First-principles data

## Dion–Jacobson rubidium calcium tantalate
GW (G0W0@r²SCAN) results
calculated minimum direct energy gap: 4.78 eV
QP weight at the VBM: 0.76
quasiparticle weight at the conduction band minimum: 0.82
bandgap calculated with spin–orbit coupling (SOC): 4.28 eV
calculated direct gap Eg,dir with spin-orbit coupling included: 4.72 eV

## Ba₃Al₂Sb₄ (space group Pnma, no. 62)
r²SCAN+rVV10 results
calculated minimum direct energy gap: 0.96 eV
bandgap calculated with spin–orbit coupling (SOC): 0.67 eV

## Pd2V2O7 (space group C2/c)
HSE06 results
calculated minimum direct energy gap: 2.70 eV
bandgap calculated with spin–orbit coupling (SOC): 2.64 eV

## YMnInS₃ (space group Cmcm, no. 63)
HSE06 results
calculated minimum direct energy gap: 2.52 eV